First-principles data

r2SCAN run on CaAgGe₂O₆(110) slab (C2/c), terminated by O over Ca finished: sphere-integrated magnetisation of the outermost silver atoms = 0.42 μB
r2SCAN run on Co3ZnC (Pm-3m), (110) surface, ending in half a plane of Co over CoZnC finished: sphere-integrated magnetisation of the outermost cobalt atoms = 1.57 μB
r2SCAN run on NiMn2O6 (P-31m), (10-10) surface, ending in MnO2 over NiO2 finished: sphere-integrated magnetisation of the outermost manganese atoms = 0.78 μB, sphere-integrated magnetisation of the outermost nickel atoms = 1.58 μB
r²SCAN+U run on NiPtO3 (R-3), (0001) surface, ending in Ni over 3 O finished: sphere-integrated magnetisation of the outermost nickel atoms = 1.54 μB